r2SCAN+rVV10 run on BaLu2Sn2Se (space group Pmmn) finished: crystal density = 7.81 g/cm3, ΔE vs. competing phases = 77 meV atom⁻¹, cohesion energy = 4.71 eV per atom, N(EF) = 0.35 per eV per atom
r2SCAN+rVV10 run on MgAl6As4Se4 (space group I-42m) finished: net spin moment = 0.0 μB/atom
r2SCAN+rVV10 run on CdIn2SnN4 (space group Pmn2_1) finished: E_f = -0.1 eV per atom
r2SCAN+rVV10 run on InAl2Sb3 (space group P3m1) finished: bulk modulus B = 53 GPa
DFT-r2SCAN run on LaReIrSi2 (space group I-4m2) (remark: with spin-orbit coupling) finished: ΔE vs. competing phases = 43 meV atom⁻¹
the study of a defect (r2SCAN, against HSE06's band edges) run on CuHgBe2InTe5 (space group P2_1), H_i center finished: mid-gap defect formation energy in the most favourable chemical-potential limit = 1.75 eV
DFT-HSE06 run on CsZnScSe3 (space group Cmcm) finished: theoretical band gap = 2.7 eV
r2SCAN+rVV10 run on CsPrF4 (space group Pnma) finished: bulk modulus B = 65 GPa
RPBE run on Ir14Zn14B(0001) surface (space group P3), slab: large finished: energy of chlorine adsorption with the revised Perdew–Burke–Ernzerhof (RPBE) functional = -1.26 eV, ΔE_OH* (RPBE) = -1.35 eV, Cl adsorption energy minus OH adsorption energy (RPBE) = 0.09 eV
DFT-r2SCAN run on Ca2MoO5 (space group C2) finished: crystal density = 3.54 g/cm3, ΔE vs. competing phases = 71 meV atom⁻¹, cohesion energy = 5.80 eV per atom
DFT-HSE06 run on Ba5SrO6 (space group C2/m) finished: theoretical band gap = 3.5 eV
r2SCANh run on Ag32IrO16N15S8 (space group P1) finished: crystal density = 6.58 g/cm3
DFT-r2SCAN run on NaLiTeS3(011) surface (space group P2_1/c) finished: E_surf = 0.2 J/m2
DFT-r2SCAN run on Ge9N10 (space group P6_3/m) finished: elastic shear modulus = 51 GPa, Young's modulus = 131 GPa
DFT-r2SCAN run on RaTm2Se4 (space group Pnma) (remark: 4f moments left out) finished: net spin moment = 0.0 μB/atom
DFT-r2SCAN run on Tl2Mg12Cd4InAlSe18 (space group Pm) finished: theoretical lowest direct bandgap = 1.77 eV